* In3AlO6 [R3]: GGA-PBE calculated largest energy gap near the Fermi level 1.566 eV, calculated highest occupied to lowest unoccupied eigenvalue gap 1.566 eV